Simulation summary

crystal  case  method  remark  ¹⁷O quadrupole coupling C_Q (eQV_zz/h) [MHz]  quadrupole asymmetry parameter η
am-InGaZnO4  O atom (bonded to 3 In and 1 Zn; 3.04 Å from the defect) at an O vacancy holding one H (charge +1; as H on metal; the missing O was bonded to 1 In, 1 Ga and 1 Zn; nearest metals Ga at 1.8 Å, Zn at 2.1 Å, In at 2.4 Å, Zn at 3.0 Å and Ga at 3.5 Å)  r2SCAN  such values missed their lab check; a learned potential made the glass; includes a lasting rearrangement of the glass  -3.37  0.52